elementary step *Si2H6 → *SiH3SiH2 + *H on Si-terminated C54-TiSi2(111) in the presence of 1.7 preadsorbed C6H6 per nm², slab cell with a surface area of 1.82 nm²; RPBE//rev-vdW-DF2 (remark: an adsorbed state may be short-lived; it may split as it lands; the reactant is unbound in this method, so this means little); energy barrier for the surface reaction from the adsorbed initial state: 0.03 eV